Computed values

formula	symmetry	system	functional	ionization energy [eV]	experiment
Li2PbF6 (lithium hexafluoroplumbate(IV))	P-31m, No. 162	(11-20) facet, film 7.6 angstroms in thickness	DFT-LDA	7.8	-
Y2SSeH2 (11-20)	P-3m1, No. 164	film 3.8 angstroms in thickness	HISS	6.7	-
Ba2CaS3	Immm	(100) surface, 4.3 Å film	HSE06 hybrid DFT	4.7	-
rock-salt NaCl	Fm-3m	(001) surface, 5.6 Å film	DFT (PBEsol)	6.8	NaCl (Fm-3m): ionisation energy 9 eV